{"compound": "In3AlGa2P5Bi", "space_group": "Cm", "method": "HSE06", "calculated VBM–CBM gap [eV]": 0.56}
{"compound": "Mg2KRbP2", "space_group": "P4mm", "method": "HSE06", "calculated VBM–CBM gap [eV]": 2.36}
{"compound": "Al2CoRu", "space_group": "Cmmm", "method": "r²SCAN", "calculated VBM–CBM gap [eV]": 0.00}
{"compound": "GaAl2BN4", "space_group": "I-4", "system": "-3% biaxial strain in the (001) plane, other dimensions held", "method": "DD-RSH-CAM", "calculated VBM–CBM gap [eV]": 5.19}
{"compound": "Ga2In2PSb3", "space_group": "Cm", "system": "under an applied pressure of 1.5 GPa", "method": "B1WC", "calculated VBM–CBM gap [eV]": 0.75}
{"compound": "PtRbO6I", "space_group": "P312", "method": "r2SCAN+D3(BJ)-ATM", "calculated VBM–CBM gap [eV]": 2.60}
{"compound": "copper germanium selenide", "space_group": "Imm2", "system": "in the unit cell of Cu2GeS3", "expt.": "unstrained Cu2GeSe3 (tetragonal): band gap 0.79 eV (77 K, photoconductivity)", "method": "HSE06", "remark": "doubtful", "calculated VBM–CBM gap [eV]": 0.23}
{"compound": "ZrAs2O6F2", "space_group": "P-3m1", "method": "M06", "calculated VBM–CBM gap [eV]": 6.66}